Simulation summary

orthorhombic BaTiO3 by DFT-HSE06 => calculated bandgap energy 3.65 eV [experimental value: BaTiO3 (tetragonal, P4mm): band gap 3.3 eV]
TlTmS2 (R-3m, no. 166) by DFT-HSE06 (remark: 4f levels left out) => calculated bandgap energy 1.78 eV
TlGaF4 (Pnma, no. 62) by DD-r2SCANH with spin-orbit coupling => calculated bandgap energy 6.62 eV
Ta6AsSe (P21/m, no. 11) by DFT-r2SCAN => calculated bandgap energy 0.00 eV